First-principles data

Formula & Symmetry & Method & D(E) averaged from about 0.2 eV below to about 0.2 eV above E$_F$ [states/eV per atom] \\
\hline
hexagonal WC & P-6m2 & DFT (PBE) & 0.144 \\